DFT results

ReB2 on β-Ga2O3(001)
functional: r2SCAN with HSE06 band edges
remark: this method failed its lab check
electron injection barrier: 0.30 eV
hole injection barrier: 3.88 eV

ErSi on Si(110), with segregated Ge
functional: r2SCAN with HSE06 band edges
remark: this method failed its lab check; 4f levels left out
electron injection barrier: 0.52 eV
hole injection barrier: 0.60 eV